We ran PBE on the (110) surface of Ta2MoCo (space group Fm-3m) (6.7 Å film) and found that its E_surf is 2.55 J/m^2.
When the (110) surface plane of half-Heusler LuPtBi (space group F-43m, no. 216) (film thickness 9.2 Å) is calculated with LDA, the E_surf is 1.30 J/m^2.
We ran r2SCAN on the (100) surface plane of tetragonal BaMnGe (space group P4/nmm, no. 129) (film thickness 9.9 Å) (remark: doubtful: it includes the strain energy of another functional's geometry) and found that its E_surf is 1.09 J/m^2.
We ran PBEsol on the (010) surface plane of monoclinic Sc2TiSiO7 (space group Cm, no. 8) (film thickness 4.3 Å) and found that its E_surf is 1.41 J/m^2.
We ran PET-MAD-S 1.6 (machine-learned potential) on the (001) surface plane of orthorhombic PdGe (film thickness 12.7 Å) and found that its E_surf is 1.21 J/m^2.
When the (10-10) surface plane of wurtzite GaN (space group P6_3mc, no. 186) (film thickness 5.6 Å) is calculated with MACE-MPA-0 (machine-learned potential), the E_surf is 1.38 J/m^2.
When the (11-20) surface plane of β-MoB2 (space group R-3m, no. 166) (film thickness 9.1 Å) is calculated with r2SCAN (remark: doubtful: it includes the strain energy of another functional's geometry), the E_surf is 3.13 J/m^2.
When the (001) surface plane of β-La (film thickness 15.3 Å) is calculated with PBEsol, the E_surf is 0.82 J/m^2.
When the (110) surface plane of tetragonal RuPdZnPb (space group P4mm, no. 99) (film thickness 11.4 Å) is calculated with rev-vdW-DF2 (remark: doubtful: it includes the strain energy of another functional's geometry), the E_surf is 0.88 J/m^2.
When the (100) surface plane of monoclinic CoNi6 (space group C2/m, no. 12) (film thickness 14.9 Å) is calculated with PET-OMat-S (machine-learned potential), the E_surf is 2.33 J/m^2.
When the (10-10) surface plane of rhombohedral ordered Hf0.5Zr0.5C (space group R-3m, no. 166) (film thickness 3.8 Å) is calculated with r2SCAN, the E_surf is 2.90 J/m^2.
We ran PET-OMat-S (machine-learned potential) on the (11-20) surface plane of rhombohedral BiFeO3 (space group R3c, no. 161) (film thickness 10.9 Å) (remark: not the ground state) and found that its E_surf is 0.89 J/m^2.
We ran SevenNet-l3i5 (machine-learned potential) on the (001) surface of MnP-type WP (space group Pnma) (9.4 Å film) and found that its E_surf is 1.72 J/m^2.
We ran SevenNet-0 (machine-learned potential) on the (001) surface of Ta2WSi6 (space group C222) (6.5 Å film) and found that its E_surf is 1.68 J/m^2.
We ran PBE on the (010) surface plane of monoclinic TiIrSi2 (space group P2_1/m, no. 11) (film thickness 8.0 Å) (remark: doubtful: it includes the strain energy of another functional's geometry) and found that its E_surf is 1.26 J/m^2.
When the (010) surface plane of monoclinic CuGaSSe (space group Cc, no. 9) (film thickness 3.8 Å) is calculated with PBEsol, the E_surf is 0.39 J/m^2.